At the LDA level, Nb replacing Cd in wurtz-stannite Cu2CdSiS4 (site fraction 1/4) shows a calculated max. energy gap near E_F of 0.959 eV and a calculated E_gap (HOMO-LUMO) of 0.157 eV. As measured, undoped Cu2CdSiS4 (wurtz-stannite, Pmn21) has a band gap of 2.45 eV (300 K, indirect).
At the RS-DDH+SOC level, Se replacing S (site 5 of 8) in trigonal CdHg2Zn5S8 (space group P3m1, trigonal) (site fraction 1/24) shows a calculated max. energy gap near E_F of 1.547 eV and a calculated E_gap (HOMO-LUMO) of 1.547 eV.
According to PBE0-1/3, a neutral Mg vacancy defect in orthorhombic MgCd3O4 (space group Cmmm, orthorhombic) (supercell size: 32 atoms) (remark: doubtful: the moment doesn't fit the electron count, so bands are partly filled on this k-mesh) has a calculated max. energy gap near E_F of 1.730 eV, a calculated E_gap (HOMO-LUMO) of 0.000 eV, a total magnetic moment per cell of 1.5 μB and a maximum site-projected spin moment of 0.139 μB.
According to HSE06, B replacing Si (site 1 of 4) in trigonal Ge3Si (space group P3m1, trigonal) (site fraction 1/12) has a calculated max. energy gap near E_F of 0.759 eV and a calculated E_gap (HOMO-LUMO) of 0.000 eV.
According to PBEsol, LuF3 (space group Pm-3m) has a calculated max. energy gap near E_F of 6.224 eV and a calculated E_gap (HOMO-LUMO) of 6.224 eV.
At the sX-LDA level, orthorhombic Rb4KF5 (space group Immm, orthorhombic) shows a calculated max. energy gap near E_F of 7.603 eV and a calculated E_gap (HOMO-LUMO) of 7.603 eV.
According to SG4, BaH2O7Cl2 (space group C2/c) has a calculated max. energy gap near E_F of 5.211 eV and a calculated E_gap (HOMO-LUMO) of 5.211 eV.
At the GW (G0W0 from PBEsol) level, a neutral S self-interstitial in trigonal In7GaSe6S2 (space group P3m1, trigonal) (supercell size: 48 atoms) shows a calculated max. energy gap near E_F of 1.297 eV and a calculated E_gap (HOMO-LUMO) of 1.297 eV.
At the HISS level, Rh substituting for Bi in rhombohedral BiFeO3 (space group R3c) (1 in 8) shows a calculated max. energy gap near E_F of 3.913 eV, a calculated E_gap (HOMO-LUMO) of 3.913 eV, a total magnetic moment per cell of 0.000 μB and a maximum site-projected spin moment of 4.154 μB.
At the WC level, Ga replacing Zn in monoclinic La2ZnPtO6 (space group C2/m, monoclinic) (site fraction 1/4) (remark: doubtful: the moment doesn't fit the electron count, so bands are partly filled on this k-mesh) shows a calculated max. energy gap near E_F of 1.067 eV and a calculated E_gap (HOMO-LUMO) of 0.000 eV.
According to r2SCAN+D3(BJ), a neutral Sb-on-As antisite defect (site 2 of 3) in orthorhombic Al6As5Sb (space group Pmm2, orthorhombic) (supercell size: 72 atoms) has a calculated max. energy gap near E_F of 1.144 eV and a calculated E_gap (HOMO-LUMO) of 1.144 eV.
According to B1WC, MgSiO3 ilmenite has a calculated max. energy gap near E_F of 7.834 eV and a calculated E_gap (HOMO-LUMO) of 7.834 eV. As measured, MgSiO3 (enstatite, Pbca) has a band gap of 8.8 eV (300 K, normal-incidence specular reflectance).
At the HSE06 level, Hf replacing Ga in alpha-AgGaO2 (14.3% Hf doping) shows a calculated max. energy gap near E_F of 1.821 eV and a calculated E_gap (HOMO-LUMO) of 0.000 eV. As measured, undoped AgGaO2 (α, R-3m) has a band gap of 2.4 eV.
At the HSE06 level, neutral Cu at an interstitial site in rhombohedral ZnIn2GeO6 (space group R3, rhombohedral) (supercell size: 40 atoms) shows a calculated max. energy gap near E_F of 1.838 eV and a calculated E_gap (HOMO-LUMO) of 0.000 eV.
According to TPSSh, a neutral Se-on-Te antisite defect (next to 3 Ge) in rhombohedral Sn2Ge3Se2Te3 (space group R3m, rhombohedral) (supercell size: 40 atoms) (remark: doubtful) has a calculated max. energy gap near E_F of 0.517 eV and a calculated E_gap (HOMO-LUMO) of 0.517 eV.
According to DD-RSH-CAM, Ni replacing Al (site 2 of 3) in rhombohedral GaAl5P6 (space group R3, rhombohedral) (site fraction 1/20) (remark: doubtful) has a calculated max. energy gap near E_F of 1.685 eV and a calculated E_gap (HOMO-LUMO) of 0.418 eV.